Calculated properties

compound  symmetry  system  functional  result
Zr<sub>4</sub>CuGa  #124  (101) facet, 6.1 Å film  EV93  work function 3.1 eV
HfPt<sub>2</sub>O<sub>6</sub>  #162  (10-11) facet, 12.5 Å film  DFT (r2SCAN)  ionization potential 6.2 eV
BeHg4Te5  Cm  -  DFT (r2SCAN)  reflectance at 589 nm 38.15 %; refractive index at 589 nm 3.603; extinction coefficient at 589 nm 1.454; refractive index at 193 nm 1.514; extinction coefficient at 193 nm 2.199
MoRu<sub>2</sub>Ni<sub>2</sub>  #107  -  DFT-PBEsol  lowest optical phonon at the zone centre (negative if imaginary) 115.1 cm⁻¹